First-principles data

crystal & space group & method & G [GPa] & modulus of elasticity [GPa] \\
\hline
CuGeSbSe & R3m & r2SCAN meta-GGA & 30 & 76 \\
Y2TiN & Immm & r2SCAN meta-GGA & 46 & 115 \\
Pd(AsF6)2 & P-1 & r²SCAN+rVV10 & 16 & 40 \\
Zn15BeO16 & Cm & DFT-LDA & 46 & 127 \\
UFe3B2 & P6/mmm & r2SCAN meta-GGA & 93 & 241 \\
NdDyTe2 & R-3m & r²SCAN+rVV10 & 26 & 70 \\
Sc2Mg3Tl3 & P4/mmm & r2SCAN meta-GGA & 17 & 45 \\
Cr2Rh3 & Cmcm & r²SCAN+rVV10 & 109 & 277 \\
Ti2WIn & P4/mmm & r2SCAN meta-GGA & 71 & 183 \\
CsLaZnS3 & Cmcm & r²SCAN+rVV10 & 15 & 39 \\
Tb2PtZn & Fm-3m & r2SCAN meta-GGA & 36 & 96 \\
Th2AlC2 & I4/mmm & r²SCAN+rVV10 & 87 & 212 \\